We ran DFT (r2SCAN) on a free-standing 0.7 nm thick (110) film of Ta (Im-3m) (3 atomic layers, with 6.5 N atoms/nm² adsorbed in an ordered layer on the top face, 300 K, current along [001]) (remark: not checked against measurements) and found that its ballistic Landauer conductance per width is 9.97 G₀/nm, its ballistic Landauer conductance per cross-sectional area G/A is 1.10 ×10¹⁵ S/m², its specific ballistic conductance (G/A) divided by its bulk value is 0.625, its CRTA conductivity divided by the bulk value at identical τ is 0.466 and its ballistic conductance ratio G/G_clean (same crystallographic direction) is 0.602. We ran LC-ωPBE-D3(BJ)/SMD//B3LYP-D4 on the aqueous cleavage of the Sc-N bond of Sc(OH)2(H2O)-NHSc(OH)2(H2O) (a cluster model of ScN) by H2O2 (keeping its O-O bond) (microsolvated by 3 extra waters, 1 mol/L etchant, metal binds the entering ligand first) (remark: this method missed its lab check; includes the metal's uptake of water; the metal may hold too few waters; forms with a further bridge, which can be much lower, were left out) and found that its G(product complex) − G(separated reactants) at 25 °C is -102.5 kJ mol⁻¹. When CCCCO* → CCC* + CO* on Ru(101̄1) is calculated with r2SCAN+rVV10//rev-vdW-DF2 (remark: the same calculation in rev-vdW-DF2 missed its lab check), the activation barrier relative to the adsorbed reactant is 0.38 eV. We ran r2SCAN on HSE06 geometries on the Mg_Si–P_Si center in α-quartz SiO₂ (charge 0, spin 1/2, about C1 symmetry, nucleus: O with 1 Si at 1.58 Å and 1 Mg at 1.86 Å, 2.81 Å from the atom with the most spin) (remark: HSE06, which gave the structure, may spread the hole too far; in a test radical the isotropic part was over 25% off the all-electron value) and found that its ¹⁷O hyperfine coupling (Axx + Ayy + Azz)/3 is -27.5 MHz and its ¹⁷O axial hyperfine parameter b with A∥ = a + 2b is -30.5 MHz. When interstitial F next to interstitial H in bixbyite In2O3 (Ia-3) (charge 0, C1 symmetry, atom: the defect's F, with 3 In and 3 O as neighbours) is calculated with DFT (r2SCAN), the ωE (stiffest axis, all other atoms clamped) is 499 cm^-1, the Einstein wavenumber along the intermediate principal axis (all other atoms fixed) is 309 cm^-1 and the single-atom vibrational frequency in the softest direction with all other atoms frozen is 169 cm^-1. We ran HISS + transition-state theory with r2SCAN prefactors on oxygen vacancy in amorphous indium–gallium–zinc oxide (In:Ga:Zn atomic ratio 1:3:6) (number of atoms: 154, sample index: 6) (remark: a learned potential made the glass; not checked against measurements; corrected for the glass's own relaxation) and found that its lg(D / cm² s⁻¹) at 100 °C for q = +2 is -21.9, its lg(D / cm² s⁻¹) at 200 °C for q = +2 is -18.0, its lg(D / cm² s⁻¹) at 300 °C for q = +2 is -15.5 and its lg(D / cm² s⁻¹) at 400 °C for q = +2 is -13.7. When interstitial S (Sᵢ) diffusion in Pd (Fm3̄m, #225) (p(S₂) = 1 bar, dilute-solution approximation, compound formation neglected) is calculated with PBEsol + harmonic transition-state theory on rescaled r2SCAN geometries and vibrations (remark: not checked against measurements; run without spin, though r2SCAN would give the crystal moments; beyond the dilute limit, so only a formal value), the log₁₀[Φ/(atoms m⁻¹ s⁻¹)] at 100 °C is 7.4 and the log₁₀[Φ/(atoms m⁻¹ s⁻¹)] at 400 °C is 11.9. We ran DFT (LDA) on Ruddlesden-Popper Ca3Ti2O7 ((001) film at 0% biaxial strain, space group Cmc21) (remark: not checked against measurements) and found that its strain energy with respect to the stress-free structure is 4.3 meV per formula unit and its ½(σ11 + σ22) in the film plane (positive when tensile) is 0.0 GPa. When SiH₃SiH₂SiH₂(a) → SiH₃SiH₂(a) + SiH₂(a) on the (110) face of CsCl-prototype RuSi terminated by both Ru and Si is calculated with optB88-vdW//rev-vdW-DF2 (remark: the same calculation in rev-vdW-DF2 missed its lab check; an adsorbate has partly split; the barrier may be too low, as DFT didn't follow the whole path), the activation barrier relative to the adsorbed reactant is 0.76 eV. We ran RPBE + transition-state theory with r2SCAN vibrations on substitutional Sc on the Si sublattice paired with a single Si vacancy in ScSi (Cmcm, #63) (remark: the same calculation in r2SCAN missed its lab check on diffusion in compounds) and found that its log10 of the defect diffusion coefficient along the c axis in cm²/s at 300 °C is -16.7. We ran scalar-relativistic PBE0 on the H–C pair (neutral atoms, isolated) (state: lowest found, energy reference: free atoms) (remark: not checked against measurements) and found that its E_int at R = 0.6 Å is 9.491 eV, its E_int at R = 0.7 Å is 2.889 eV, its E_int at R = 0.8 Å is -0.659 eV and its E_int at R = 0.9 Å is -2.484 eV. We ran CCSD(T)//ωB97X-D3(BJ) on the gas-phase ion-pair formation e⁻ + Mg(iPr)Cl → Mg(iPr)⁺ + Cl⁻ + e⁻ (remark: not checked against measurements) and found that its thermochemical reaction threshold ΔE(0 K) is 7.60 eV.